At the HSE level, Ti2ScLiN4 (C2/m, #12) shows a net magnetization of 0.00 μB/atom.
According to r²SCAN, Rh3HfB (Pm-3m, #221) has a net magnetization of 0.00 μB/atom.
At the r²SCAN level, SnScSbO6 (P4_2nm, #102) shows a net magnetization of 0.00 μB/atom.
At the r²SCAN+rVV10 level, GaMg2CuTe4 (I-42m, #121) shows a net magnetization of 0.00 μB/atom.
According to r²SCAN+U+rVV10, Ni4Se5O19 (Amm2, #38) has a net magnetization of 0.00 μB/atom.
At the r²SCAN+rVV10 level, CsCuTeS7 (C2) shows a net magnetization of 0.00 μB/atom.
According to r²SCAN+U, Fe5O8 (C2/m, #12) has a net magnetization of 0.31 μB/atom.
At the r²SCAN level, BeCu2SiTe4 (I-4, #82) shows a net magnetization of 0.00 μB/atom.
According to LDA, NiBi (Cmcm) has a net magnetization of 0.00 μB/atom.
At the r²SCAN+D4 level, Hg(NO3)2 (P-3) shows a net magnetization of 0.00 μB/atom.
At the r²SCAN level, Nb4Ag3S8 (P6_3mc, #186) shows a net magnetization of 0.00 μB/atom.
At the r²SCAN+rVV10 level, La3GeTe2 (I4/mmm, #139) shows a net magnetization of 0.00 μB/atom.